[HSE06] α-quartz SiO2 (P3221), Cd on Si's site, charge +2, spin 2, about C2 symmetry, nucleus: O with 1 Si at 1.68 Å and 1 Cd at 2.13 Å, with the most spin, mean of 4 alike (remark: a lower, rearranged state exists; the ground state is unsure): isotropic hyperfine parameter a for ¹⁷O = -11.9 MHz, uniaxial hyperfine constant b of the oxygen-17 nucleus (A∥ = a + 2b) = -32.1 MHz, ¹⁷O nuclear quadrupole coupling e²Qq/h = -13.7 MHz, asymmetry parameter η = 0.42, net unpaired spin inside the atomic Voronoi polyhedron = 0.867 electrons, site-projected net spin of s character (PAW sphere) = 0.013 electrons
[LAK on r2SCAN geometries] amorphous oxide of In and Zn in the atomic ratio 1:5, O atom (bonded to 2 In and 2 Zn; 2.92 Å from the defect) at an O vacancy holding two H (charge +2; as one H on metal and a hydroxyl; the missing O was bonded to 4 Zn; nearest metals Zn at 1.7 Å, Zn at 2.0 Å, Zn at 2.2 Å, Zn at 2.6 Å and In at 3.1 Å) (remark: such values missed their lab check; a learned potential made the glass; includes a lasting rearrangement of the glass): ¹⁷O quadrupolar coupling constant C_Q = 2.10 MHz
[r2SCAN on rescaled PBEsol geometries] cubic platinum (No. 225), free-standing 1.13 nm thick (111) film, 5 atomic layers thick, top surface covered by an ordered fluorine overlayer at 7.5 atoms nm⁻² (remark: this method missed its lab check on elements' work functions): mean work function φ (upper and lower surfaces) = 6.89 eV
[r2SCAN+rVV10] hydroxylated m-ZrO2(-111) slab with 4.5 bridge-bonded OH per nm² of surface, Zr atom (in C7H10NZr; bonded to N and 6 C, and to 2 O of the surface) of the adsorbed product of the step O-Zr(C5H5)(NMe2)2* → O-Zr(C5H5)(NMeCH2)* + HNMe2 (earlier: ZrCp(NMe2)3 binds at O-H and loses NMe2 as HNMe2), surface coverage 0.75 nm⁻² (remark: the product may have lower forms): zirconium–nitrogen bond length = 2.20 Å, minimum Zr–C bond length = 2.22 Å, longest Zr-C bond distance = 2.58 Å, minimum adsorbate–substrate bond length d(Zr–O) = 1.98 Å, length of the longest bond from zirconium to surface oxygen = 2.12 Å, vertical distance above the highest heavy atom of the adsorbate-free surface = 1.2 Å
[r2SCAN] diffusion of the Si self-interstitial along the coincidence interface of tetragonal MoSi2(110) with Ru(0001), 7:19 coincidence cell, rotation angle 4.2°, Ru strained by 1.6% and 1.3% (remark: this method missed its lab check; an idealized interface; metastable, as the host can rebuild around the defect; the defect probably lies lower away from the interface): migration barrier in the easiest direction minus the bulk's, plus the segregation energy = -2.19 eV
[rev-vdW-DF2] bare Al(111) surface, ordered monolayer of the carboxylic acid C12H24O3 (R-COOH → RCOO* + ½ H2, R = 11-hydroxyundecyl), grafting density 3.63 molecules/nm², 1 per simulation cell (remark: this kind of calculation missed its lab check; such changes were mostly too negative; a thicker slab binds a little more weakly): ΔΦ = -1.25 eV
[DD-r2SCAN] monoclinic IGZO (No. 10), pair made of a missing Ga atom and a Zn-on-Ga antisite defect, ordered cation arrangement, net magnetization 1 μB (q = -1), 0 μB (q = -2) (remark: one charge is never the lowest (negative U); the spin is unsure; the pair isn't bound at some charges): offset ΔQ of the potential energy curve minima for charge states -1 and -2 = 6.40 amu^½ Å, maximum displacement of any atom between the q = -1 and q = -2 geometries = 0.64 Å
[r2SCAN on r2SCAN+rVV10 geometries] Si(100)-(2×1), with one OH and one H on each dimer, and every OH on the same side of the row, I atom (bonded to Ti; one of 4 alike) of intact adsorbed TiI4, coverage 0.85 per nm² (remark: the surface is metastable, as it has a lower form; less sure, as electrons probably drifted into a level that the hole pulls down): Bader charge on I in the core-hole state, including the charge of the hole = 0.12 e, change in adsorbate Bader electron population from the ground state to the core-hole state (overestimates electron transfer) = 0.21
[HSE06] monoclinic HfO2 (P21/c), F on O's site next to Sn on Hf's site, charge 0, spin 1/2, on the O site with 3 Hf at a mean 2.08 Å, about C1 symmetry, nucleus: F with 2 Hf at 2.08 to 2.21 Å and 1 Sn at 2.34 Å, part of the defect, 2.34 Å from the atom with the most spin (remark: this charge is never the stable one; in a test radical the isotropic part was over 25% off the all-electron value): Fermi contact hyperfine constant for ¹⁹F = 523 MHz, anisotropic hf coupling A_aniso of ¹⁹F (A∥ = A_iso + 2A_aniso) = 56.8 MHz
[rev-vdW-DF2] reaction Cu(hfac)(cod)* → Cu(cyclo[CH2CH2CHCHCH2CHCHCH])(hfac)* + H* on Al-terminated θ-CuAl2(001) precovered with 1.6 hfac per nm², 1.83 nm² cell, cod: 1,5-cyclooctadiene, hfac: hexafluoroacetylacetonate (remark: this method missed its lab check on clean surfaces' barriers; the barrier may be far too high, as the path may not begin at the reactant's lowest pose; the surface itself rearranges; the layer rearranges into a higher form than its reference, and a lower one may exist; the barrier may be too low, as DFT didn't follow the whole path; it binds differently on the clean surface): change in transition-state energy from the clean surface, with both energies relative to the gas = 1.28 eV
[PBEsol ΔSCF on r2SCAN+rVV10 geometries] bare α-Al2O3 (1-102) substrate, surface Al atom (bonded to 5 O, and to Cl of the adsorbate; 0.3 Å below the adsorbate-free surface's top heavy atom) beside intact adsorbed HfCl4, surface coverage 0.82 nm⁻² (remark: its lab check passed, but had no case like this): Al 2p3/2 CLS relative to the substrate component = 0.42 eV
[HSE06] wurtzite zinc(II) oxide, pair made of a missing O atom and Li on the Zn site, charge 0, spin 1/2, about Cs symmetry, nucleus: O with 4 Zn at 1.94 to 2.00 Å, 3.22 Å from the atom with the most spin, mean of 2 alike (remark: this charge is never the stable one): Np↑ − Np↓ in the atom's PAW sphere = 0.024 electrons
[r2SCAN] hexagonal molybdenum phosphide (No. 187), migration of the Au interstitial (remark: not checked against measurements): Em in the (001) plane = 1.18 eV, migration barrier in all three dimensions = 1.99 eV, dissolution energy of Au at the rate-limiting saddle point (reference: bulk gold) = 8.53 eV, ΔE (true interstitial − most stable form, on a host atom's site) = 0.30 eV, interstitial migration energy Em along a path that never takes a substitutional site = 1.69 eV
[r2SCAN on HSE06 geometries] wurtzite aluminum nitride (No. 186), pair made of C on the N site and C on the N site, charge +1, spin 1/2, about Cs symmetry, nucleus: Al with 4 N at 1.88 to 1.90 Å, 4.92 Å from the atom with the most spin, mean of 2 alike (remark: this charge is never the stable one; the isotropic part lacks core polarization): isotropic component of the aluminum-27 hyperfine interaction = 5.42 MHz, ²⁷Al dipolar hyperfine coupling b (A∥ = a_iso + 2b) = 0.74 MHz
[ωB97M-V/C-PCM//B3LYP-D4] the aqueous cleavage of the Ge-Ge bond of Ge(OH)F2-GeH3 (a cluster model of germanium) by HF2⁻, 3 further explicit waters, etchant at 1 mol/L, associative path (remark: this method missed its lab check): ΔG of the reactant complex vs. separated reactants (25 °C) = 28.6 kJ mol⁻¹, ΔG(INT1, adduct) at 25 °C relative to separated reactants = -1.1 kJ mol⁻¹, Gibbs energy at 25 °C of the 2nd TS (Ge–F bond formation, 3 hydrogen transfers) minus that of the separated reactants = 33.9 kJ mol⁻¹, Gibbs free energy of the second intermediate (adduct) relative to the separated reactants at 25 °C = -4.0 kJ mol⁻¹, Gibbs energy of the third transition state relative to the separated reactants (Ge-Ge breaks and H transfer, 25 °C) = 129.5 kJ/mol, INT3 free energy at 25 °C referenced to infinitely separated reactants (after bond scission, with a new group on the reaction center) = 104.8 kJ mol⁻¹
[harmonic transition-state theory on optB88-vdW//rev-vdW-DF2] decomposition of surface-bound BH2OC(CH3)(CHC(CH3)(O)) to adsorbed acetylacetonate and adsorbed BH2 on ruthenium (10-15), acac: acetylacetonate (remark: the same calculation in rev-vdW-DF2 missed its lab check on barriers; a lower, chelated state may have been missed): 200 °C forward rate constant, log10(k/s⁻¹) = 6.4, 300 °C forward rate constant, log10(k/s⁻¹) = 7.7, 400 °C forward rate constant, log10(k/s⁻¹) = 8.6